1. gaseous Ir(SiH3)(CO), name: carbonyl(silyl)iridium: binary-encounter-Bethe (BEB) theory on G0W0 levels//ωB97X-D3(BJ) (remark: not checked against measurements) electron-impact ionization rate constant (Maxwellian EEDF, Te = 2 eV) 8.9e-16 m³/s, electron-impact ionization rate constant (Maxwellian EEDF, Te = 3 eV) 5.6e-15 m³/s, electron-impact ionization rate constant (Maxwellian EEDF, Te = 5 eV) 2.9e-14 m³/s, electron-impact ionization rate constant (Maxwellian EEDF, Te = 10 eV) 1.3e-13 m³/s
2. gaseous Mo(NtBu)2F2, name: bis(tert-butylimido)difluoromolybdenum: binary-encounter-Bethe (BEB) theory on G0W0 levels//ωB97X-D3(BJ) (remark: not checked against measurements) electron-impact ionization rate constant (Maxwellian EEDF, Te = 2 eV) 5.7e-16 m³/s, electron-impact ionization rate constant (Maxwellian EEDF, Te = 3 eV) 5.2e-15 m³/s, electron-impact ionization rate constant (Maxwellian EEDF, Te = 5 eV) 3.7e-14 m³/s, electron-impact ionization rate constant (Maxwellian EEDF, Te = 10 eV) 2.1e-13 m³/s
3. gaseous WH2, name: tungsten dihydride: binary-encounter-Bethe (BEB) theory on Hartree-Fock orbitals with an ωB97M-V threshold (remark: not checked against measurements) electron-impact ionization rate constant (Maxwellian EEDF, Te = 2 eV) 5.6e-16 m³/s, electron-impact ionization rate constant (Maxwellian EEDF, Te = 3 eV) 3.5e-15 m³/s
4. gaseous AsH2(NEt2), name: (diethylamino)arsine: binary-encounter-Bethe (BEB) theory on G0W0 levels//ωB97X-D3(BJ) (remark: not checked against measurements) electron-impact ionization rate constant (Maxwellian EEDF, Te = 2 eV) 5.9e-16 m³/s, electron-impact ionization rate constant (Maxwellian EEDF, Te = 3 eV) 4.4e-15 m³/s, electron-impact ionization rate constant (Maxwellian EEDF, Te = 5 eV) 2.8e-14 m³/s, electron-impact ionization rate constant (Maxwellian EEDF, Te = 10 eV) 1.4e-13 m³/s
5. gaseous AgCl(PMe3), name: chloro(trimethylphosphine)silver: binary-encounter-Bethe (BEB) theory on G0W0 levels//ωB97X-D3(BJ) (remark: not checked against measurements) electron-impact ionization rate constant (Maxwellian EEDF, Te = 2 eV) 8.3e-16 m³/s, electron-impact ionization rate constant (Maxwellian EEDF, Te = 3 eV) 5.9e-15 m³/s, electron-impact ionization rate constant (Maxwellian EEDF, Te = 5 eV) 3.5e-14 m³/s, electron-impact ionization rate constant (Maxwellian EEDF, Te = 10 eV) 1.7e-13 m³/s
6. gaseous CrO2(NEtMe)2, name: bis(ethylmethylamido)dioxochromium: binary-encounter-Bethe (BEB) theory on G0W0 levels//ωB97X-D3(BJ) (remark: not checked against measurements) electron-impact ionization rate constant (Maxwellian EEDF, Te = 2 eV) 7e-16 m³/s, electron-impact ionization rate constant (Maxwellian EEDF, Te = 3 eV) 5.4e-15 m³/s, electron-impact ionization rate constant (Maxwellian EEDF, Te = 5 eV) 3.5e-14 m³/s, electron-impact ionization rate constant (Maxwellian EEDF, Te = 10 eV) 1.9e-13 m³/s
7. gaseous Bi(OMe)2, name: dimethoxobismuth: binary-encounter-Bethe (BEB) theory on G0W0 levels//ωB97X-D3(BJ) (remark: not checked against measurements) electron-impact ionization rate constant (Maxwellian EEDF, Te = 2 eV) 6.5e-16 m³/s, electron-impact ionization rate constant (Maxwellian EEDF, Te = 3 eV) 4.2e-15 m³/s, electron-impact ionization rate constant (Maxwellian EEDF, Te = 5 eV) 2.3e-14 m³/s, electron-impact ionization rate constant (Maxwellian EEDF, Te = 10 eV) 1.1e-13 m³/s
8. gaseous ZrCl2, name: zirconium dichloride: binary-encounter-Bethe (BEB) theory on G0W0 levels//ωB97X-D3(BJ) (remark: not checked against measurements) electron-impact ionization rate constant (Maxwellian EEDF, Te = 2 eV) 7.6e-16 m³/s, electron-impact ionization rate constant (Maxwellian EEDF, Te = 3 eV) 4.6e-15 m³/s, electron-impact ionization rate constant (Maxwellian EEDF, Te = 5 eV) 2.4e-14 m³/s, electron-impact ionization rate constant (Maxwellian EEDF, Te = 10 eV) 1.1e-13 m³/s
9. gaseous Ta(NtBu)(OH), name: (tert-butylimido)(hydroxo)tantalum: binary-encounter-Bethe (BEB) theory on G0W0 levels//ωB97X-D3(BJ) (remark: not checked against measurements; spin-contaminated) electron-impact ionization rate constant (Maxwellian EEDF, Te = 2 eV) 1.7e-15 m³/s, electron-impact ionization rate constant (Maxwellian EEDF, Te = 3 eV) 8.9e-15 m³/s, electron-impact ionization rate constant (Maxwellian EEDF, Te = 5 eV) 4.2e-14 m³/s, electron-impact ionization rate constant (Maxwellian EEDF, Te = 10 eV) 1.8e-13 m³/s
10. gaseous CrI2, name: chromium diiodide: binary-encounter-Bethe (BEB) theory on G0W0 levels//ωB97X-D3(BJ) (remark: not checked against measurements) electron-impact ionization rate constant (Maxwellian EEDF, Te = 2 eV) 8e-16 m³/s, electron-impact ionization rate constant (Maxwellian EEDF, Te = 3 eV) 5.7e-15 m³/s, electron-impact ionization rate constant (Maxwellian EEDF, Te = 5 eV) 3.1e-14 m³/s, electron-impact ionization rate constant (Maxwellian EEDF, Te = 10 eV) 1.3e-13 m³/s
11. gaseous AlMe2(SMe), name: (methanethiolato)dimethylaluminium: binary-encounter-Bethe (BEB) theory on G0W0 levels//ωB97X-D3(BJ) (remark: not checked against measurements) electron-impact ionization rate constant (Maxwellian EEDF, Te = 2 eV) 5.9e-16 m³/s, electron-impact ionization rate constant (Maxwellian EEDF, Te = 3 eV) 4.5e-15 m³/s, electron-impact ionization rate constant (Maxwellian EEDF, Te = 5 eV) 2.7e-14 m³/s, electron-impact ionization rate constant (Maxwellian EEDF, Te = 10 eV) 1.3e-13 m³/s
12. gaseous GaF3(CO), name: carbonyltrifluorogallium: binary-encounter-Bethe (BEB) theory on G0W0 levels//ωB97X-D3(BJ) (remark: not checked against measurements) electron-impact ionization rate constant (Maxwellian EEDF, Te = 2 eV) 2.5e-17 m³/s, electron-impact ionization rate constant (Maxwellian EEDF, Te = 3 eV) 4.2e-16 m³/s, electron-impact ionization rate constant (Maxwellian EEDF, Te = 5 eV) 4.7e-15 m³/s, electron-impact ionization rate constant (Maxwellian EEDF, Te = 10 eV) 3.7e-14 m³/s